{"formula": "tetragonal VCuSi2", "sg": "I4/mmm", "xc": "DFT (r2SCAN)", "remark": "the magnetic order is undecided", "max. atomic moment [μ_B]": 0.45, "volume magnetization μ_0M [T]": 0.00, "spin polarization ratio at the Fermi energy (absolute value) [%]": 0.00, "E(lowest non-FM order) − E(FM) [meV per magnetic atom]": -3}
{"formula": "Si2OI6", "sg": "R-3", "xc": "DFT (r2SCAN)", "formation energy [eV per atom]": -0.81}
{"formula": "hexagonal WAlCN (20-21)", "sg": "P63mc", "xc": "DFT (r2SCAN)", "remark": "may be polar", "surface formation energy [J/m^2]": 3.00}
{"formula": "monoclinic CrV2O6", "sg": "P21", "xc": "r²SCAN+U", "mean atomic volume [Å3/atom]": 9.9}
{"formula": "monoclinic SrLa2MoO7", "sg": "P21/c", "xc": "hybrid DFT (HSE06)", "mean atomic volume [Å3/atom]": 14.2}
{"formula": "hexagonal CaGa2P2", "sg": "P63/mmc", "xc": "DFT (r2SCAN)", "formation energy [eV per atom]": -0.81}
{"formula": "tetragonal V4PdGa3", "sg": "P-4m2", "xc": "DFT-PBEsol", "mean atomic volume [Å3/atom]": 13.6}
{"formula": "Mn5NiSi6", "sg": "P3", "xc": "DFT (r2SCAN)", "bulk modulus K [GPa]": 191}